First-principles data

Formula	Symmetry	Case	Functional	Remark	Result
Ag₇Au₂	C2/m	-	PET-OMat-S (machine-learned potential)	-	shear modulus (Hill average) 21.57 GPa; Young's modulus (Hill average) 60.22 GPa; highest zone-centre vibration of the computed cell 155.0 cm⁻¹; Poisson's ratio (Hill average) 0.396; longitudinal speed of sound in a polycrystal 3.248 km/s; transverse speed of sound in a polycrystal 1.347 km/s
HfZrTi₂Mn₂Ru₂	P-4m2	-	r²SCAN	doubtful	volume 15.4 Å³ per atom
Pd₂Au₃AgIn₃	P-62m	neutral In antisite on the Au site, 27-atom cell	r²SCAN	-	density of states within about 0.4 eV of the Fermi level 0.314 states/eV per atom
In₆HgTe₄	P-1	(110) face, 12.1 Å film	HSE06	doubtful: this k-mesh is coarse for a metal	work function 4.40 eV
Cu3Au-type MnPt₃	-	substitutional Nb impurity at the Mn site, 1 in 8	HSE06	-	spin polarisation near the Fermi level 5.84 %; net spin moment of the cell 37.92 μB; largest spin moment on one atom 4.394 μB
PbCd₄Te₅	Imm2	(100) face, 4.6 Å film	HSE12	-	calculated band gap 2.93 eV
WVO₄	Pmn2₁	(100) face, 4.2 Å film	r²SCAN	-	density of states within about 0.2 eV of the Fermi level 0.137 states/eV per atom; spin polarisation near the Fermi level 97.46 %; largest spin moment on one atom 1.189 μB
KSnH	P-1	substitutional In impurity at the Sn site, 1 in 12	r²SCAN	-	substitution energy 0.49 eV
CaGeO3	R-3	(11-20) surface, 5.2 Å film	r²SCAN	-	surface energy 0.87 J/m²
Cu₃Ga₃Se₂Te₄	Cc	neutral missing Te atom (site 4 of 4), 24-atom cell, from the pure elements	PBEsol	-	formation energy 2.19 eV
RuBi₂O₆	C2/m	-	r²SCAN	-	density of states within about 0.4 eV of the Fermi level 0.282 states/eV per atom
Y2Au2Bi	P4/mbm	(100) surface, 7.9 Å film	HSE06	doubtful: it includes the strain energy of another functional's geometry	surface energy 1.05 J/m²